Crystal	Case	Method	Remark	Result
the reaction Mo(C6H6)2(g) + 4 O3(g) → Mo(s) + C6H6(g) + 6 CO2(g) + 3 H2(g)	-	rev-vdW-DF2	this method missed its lab check, putting depositions too far uphill	reaction energy (electronic) -30.31 eV; Gibbs free energy of reaction at 200 °C and 1 bar partial pressure of each gas -33.79 eV; Gibbs free energy of reaction at 300 °C and 1 bar partial pressure of each gas -34.46 eV; Gibbs free energy of reaction at 400 °C and 1 bar partial pressure of each gas -35.12 eV
amorphous In-Ga-Zn oxide (In:Ga:Zn = 3:1:1)	In atom (bonded to 5 O; to 6 O without the defect; 2.69 Å from the defect) at an O vacancy (charge 0; the missing O was bonded to 2 In and 1 Zn; nearest metals In at 2.0 Å, Zn at 2.1 Å, In at 2.6 Å, In at 2.7 Å and Ga at 3.4 Å)	HSE06 on r2SCAN geometries	such values missed their lab check, which had only other elements; a learned potential made the glass; it may ionize in a larger cell	¹¹⁵In quadrupole coupling C_Q (eQV_zz/h) 171 MHz
copper on Sc sites in the Al3Sc(111) / Ti-terminated TiN(111) coincidence interface	area per solute 0.87 nm², supercell with 1:4 surface cells, rotation angle 0°, in-plane strains in TiN of -3.4% and -3.4%	RPBE	the same calculation in r2SCAN missed its lab check; an idealized interface, with no sites tried inside the TiN; the conductor would break within itself first	solute-induced change in the work of separation per solute atom in the Rice-Wang model, solute on the TiN side after fracture (negative = embrittling) 1.21 eV
the gas-phase dissociative ionization e⁻ + GaMe2(AsH3) → GaMe(AsH3) + CH3⁺ + 2 e⁻	-	r2SCAN-D4//ωB97X-D3(BJ)	not checked against measurements	minimum energy thermochemically required for the reaction at 0 K 11.74 eV
a-Al2O3 on a-In3GaZn2O8	Al atom (bonded to 4 O at 1.74 to 1.76 Å; 4.3 Å into the amorphous Al2O3 from the interface) in a stack	r2SCAN ΔSCF on HSE06 geometries	atoms' shifts narrowly missed their lab check; one small model of the interface; the frozen core made Al's shifts 12% off in test molecules	Al 2p binding energy shift relative to the average inside the amorphous Al2O3 -0.50 eV
O⁺ elimination from IrOCl2⁺ in vacuum to yield IrCl2	-	ωB97M-V//ωB97X-D3(BJ)	not checked against measurements	energy of dissociation at 0 K 7.97 eV
gas-phase dissociation InH2Me → InHMe + H	-	PBE0-D3(BJ)//ωB97X-D3(BJ)	not checked against measurements	bond cleavage energy at 0 K 2.90 eV
thermally activated atomic layer deposition of Ru on the (0001) face of ruthenium from bis(ethylcyclopentadienyl)ruthenium(II), followed by HI and then H2	doses: 10 Pa for 2 s then 100 Pa for 10 s then 100 Pa for 10 s, with 5 s purges	a mean-field microkinetic model on optB88-vdW//rev-vdW-DF2 (worse than guessing on published processes)	this model missed its lab check; the model has no sink for the precursor's carbon, so any that stays limits growth; self-limited growth, with solid C favoured	net Ru growth per cycle at 400 °C 0.16 atoms/nm²
reaction Ir(C2H4)(Cp)* → Ir(Cp)* + C2H4* on Ir(111)	-	rev-vdW-DF2	this method missed its lab check; the barrier may be far too high, as the path may not begin at the reactant's lowest pose	transition-state energy relative to the adsorbed reactant 1.02 eV
β-Si3N4	Ge on the N site, charge +1, on the N site with 3 Si at 1.73 Å, atom: Si with 3 N at 1.70 to 1.72 Å and 1 Ge at 2.19 Å, 2.2 Å from the defect	r2SCAN ΔSCF	such values missed their lab check; the frozen core may make Si's shifts 10 to 20% too large	Si 2p core-level shift relative to the perfect crystal -0.28 eV; initial-state contribution to the Si 2p core-level shift relative to the perfect crystal 0.01 eV; screening contribution to the Si 2p binding-energy shift with respect to the pristine crystal -0.29 eV
free-standing ZrO2 slab (parent phase: polar orthorhombic Pca21, orientation: (001), cation layers: 6)	polar axis: c, cell area: 27 Å², HCl uptake: 1 per face per cell, face labels: as-cut polarization	HSE06 on r2SCAN+rVV10 geometries	not checked against measurements; the film left that phase as it relaxed, and what it became depends on the search; rough, as the bare film leaves this phase	ΔE_ads per HCl vs. the bare slab (exothermic if negative) -1.529 eV
gas-phase dissociative ionization e⁻ + GaH2(NHtBu) → GaH2⁺ + NHtBu + 2 e⁻	-	ωB97M-V//ωB97X-D3(BJ)	not checked against measurements	minimum energy thermochemically required for the reaction at 0 K 10.66 eV